When ordered Cd₀.₅Hg₀.₅S₀.₅Se₀.₅ (space group R3m, No. 160) (uniaxial strain ε = +2.4% along [0001]) is calculated with GGA-PBEsol (remark: without LO-TO splitting), the highest optical phonon frequency at Γ is 249 cm^-1.
We ran SevenNet-0 (machine-learned potential) on ordered Hf₀.₂₅Ti₀.₇₅S₂ (space group P4̄m2, No. 115) (remark: without LO-TO splitting) and found that its highest optical phonon frequency at Γ is 321 cm^-1.
We ran WC on Pb₂OS (space group R3̄m, No. 166) (remark: without LO-TO splitting) and found that its highest optical phonon frequency at Γ is 285 cm^-1.
We ran PET-OMat-S (machine-learned potential) on Rb2AuInI6 (space group P4/mmm) (remark: without LO-TO splitting) and found that its highest optical phonon frequency at Γ is 133 cm^-1.
We ran MACE-MPA-0 (machine-learned potential) on ruthenium diboride (space group Pmmn, No. 59) ((001) in-plane biaxial strain of +2.4%, no out-of-plane cell relaxation) (remark: without LO-TO splitting) and found that its highest optical phonon frequency at Γ is 607 cm^-1.
When ordered MgS₀.₄Se₀.₄Te₀.₂ (space group I4̄m2, No. 119) is calculated with PET-OMAD-S+D3(BJ) (machine-learned potential) (remark: without LO-TO splitting), the highest optical phonon frequency at Γ is 350 cm^-1.
We ran GGA-PBEsol on CdPb₃SeTe₃ (space group Pmmm, No. 47) (remark: without LO-TO splitting) and found that its highest optical phonon frequency at Γ is 126 cm^-1.
We ran PET-OMat-S (machine-learned potential) on VNb₃C₂ (space group P3m1, No. 156) (shear strain of +3.6% between the [0001] and [112̄0] directions) (remark: without LO-TO splitting) and found that its highest optical phonon frequency at Γ is 632 cm^-1.
We ran PET-MAD-S 1.6 (machine-learned potential) on ordered Ta₀.₇₅Nb₀.₂₅C (space group Cmmm, No. 65) (remark: without LO-TO splitting) and found that its highest optical phonon frequency at Γ is 633 cm^-1.
We ran GGA-PBE on B₂NP (space group R3m, No. 160) ((0001)-plane biaxial strain: -0.75%) (remark: without LO-TO splitting) and found that its highest optical phonon frequency at Γ is 977 cm^-1.
We ran GGA-PBEsol on SrZrO3 (space group Pm-3m) (at 20 GPa) (remark: doubtful; without LO-TO splitting) and found that its highest optical phonon frequency at Γ is 716 cm^-1.
We ran PET-OMat-S (machine-learned potential) on AlGaAuP₃ (space group P3m1, No. 156) (remark: without LO-TO splitting) and found that its highest optical phonon frequency at Γ is 427 cm^-1.